Calculated properties

Formula	Space group	System	Functional	Result
MgBrI	-	tellurium on the iodine site in a sheet, 1 in 12	GGA-PBEsol	a 3.960 angstrom; distance between the outermost atomic planes 3.333 angstrom; mean dopant–neighbour distance over the 3 closest atoms 2.872 angstrom; ΔA_atom/A_atom -1.163 %
K3BrI2	P-3m1, trigonal	-	GGA-PBE	a 4.943 angstrom; lattice constant c 12.15 angstrom; ρ_calc 2.914 g/cm3; mean NN distance 3.475 angstrom; shortest interatomic distance d_min 3.398 angstrom